Simulation summary

LiHf3Se6 in P-31m | r2SCAN+rVV10, from the Fermi surface | mean intraband plasma frequency 2.74 eV
Al1 Ba4 Si3 in Amm2, #38 | r2SCAN, from the Fermi surface | mean intraband plasma frequency 1.60 eV
NdRh2Al10 in Cmcm | r2SCAN, from the Fermi surface | mean intraband plasma frequency 2.72 eV
Se1 Ta1 in R-3m, #166 | r2SCAN+rVV10, from the Fermi surface | mean intraband plasma frequency 1.71 eV
Ir7 Sc4 Si6 in Im-3m, #229 | r2SCAN, from the Fermi surface | mean intraband plasma frequency 2.65 eV
ordered Hf0.5Zr0.5N in P4/mmm, #123 | r2SCAN, from the Fermi surface | mean intraband plasma frequency 9.03 eV
Bi1 In1 Sn1 in Pnma, #62 | r2SCAN+rVV10, from the Fermi surface | mean intraband plasma frequency 6.01 eV
B3 Hf2 in Cmcm, #63 | r2SCAN, from the Fermi surface | mean intraband plasma frequency 4.30 eV
Nb5 Se2 in I4/mmm, #139 | r2SCAN, from the Fermi surface | mean intraband plasma frequency 4.05 eV
N2 Nb2 Zr1 in R-3m, #166 | r2SCAN, from the Fermi surface | mean intraband plasma frequency 5.32 eV
Ba2TaO4 in I4/mmm | r2SCAN, from the Fermi surface | mean intraband plasma frequency 3.34 eV
CuZnGa4 in P4/mmm | r2SCAN, from the Fermi surface | mean intraband plasma frequency 7.32 eV
Al4 Li8 Sr1 in I4/mmm, #139 | r2SCAN, from the Fermi surface | mean intraband plasma frequency 4.38 eV
Al1 Cu3 in Pmmn, #59 | r2SCAN, from the Fermi surface | mean intraband plasma frequency 8.05 eV
Sn5S6 in C2/m | r2SCAN+rVV10, from the Fermi surface | mean intraband plasma frequency 2.93 eV
Pt2 Te3 in R-3m, #166 | r2SCAN+rVV10, from the Fermi surface | mean intraband plasma frequency 2.30 eV
Au2 In1 Y2 in P4/mbm, #127 | r2SCAN, from the Fermi surface | mean intraband plasma frequency 3.99 eV
Co8Ge in I4/mmm | r2SCAN, from the Fermi surface | mean intraband plasma frequency 5.10 eV
NaAg8Al4 in I4/mmm | r2SCAN, from the Fermi surface | mean intraband plasma frequency 5.15 eV
Au2 Mg1 in I4/mmm, #139 | r2SCAN+rVV10, from the Fermi surface | mean intraband plasma frequency 8.18 eV
Cu1 Ru1 Y1 in Imma, #74 | r2SCAN, from the Fermi surface | mean intraband plasma frequency 4.25 eV
TiNb3C4 in Cmmm | r2SCAN, from the Fermi surface | mean intraband plasma frequency 6.29 eV
I2 Te1 Y2 in R-3m, #166 | r2SCAN+rVV10, from the Fermi surface | mean intraband plasma frequency 3.11 eV
K1 Nb2 S4 in Imm2, #44 | r2SCAN, from the Fermi surface | mean intraband plasma frequency 2.18 eV
B2 Co1 Mo2 in Immm, #71 | r2SCAN, from the Fermi surface | mean intraband plasma frequency 4.16 eV
Au2 Ga2 Li1 in Pmmn, #59 | r2SCAN+rVV10, from the Fermi surface | mean intraband plasma frequency 7.09 eV
C4 Ta1 Ti3 in Cmmm, #65 | r2SCAN, from the Fermi surface | mean intraband plasma frequency 5.30 eV
Nb2 Pd1 Te6 in C2/m, #12 | r2SCAN+rVV10, from the Fermi surface | mean intraband plasma frequency 1.93 eV
MgNiAl3 in P4/mmm | r2SCAN, from the Fermi surface | mean intraband plasma frequency 6.85 eV
V4GaC3 in P63/mmc | r2SCAN, from the Fermi surface | mean intraband plasma frequency 2.57 eV
Sb1 Sn4 Te5 in I4/mmm, #139 | r2SCAN+rVV10, from the Fermi surface | mean intraband plasma frequency 3.63 eV
Ca2 Hg1 Tl1 in Amm2, #38 | r2SCAN, from the Fermi surface | mean intraband plasma frequency 3.63 eV